DFT results

* Ca-Si co-doped wurtzite AlN with 25% Ca and 25% Si on the cation sites, 0 GPa, Al24Ca12Si12N48 quasirandom supercell, single configuration, one polar domain: GGA-PBEsol (remark: the same calculation in r2SCAN+rVV10 missed its lab check) piezoelectric coefficient d31 -3.7 pm/V, piezoelectric coefficient d15 -2.5 pm/V
* Ca-Ta co-doped wurtzite GaN with 25% Ca and 12.5% Ta on the cation sites, 0 GPa, Ga30Ca12Ta6N48 quasirandom supercell, single configuration, one polar domain: r²SCAN (remark: the same calculation in r2SCAN+rVV10 missed its lab check) piezoelectric coefficient d31 -3.2 pm/V, piezoelectric coefficient d15 -8.2 pm/V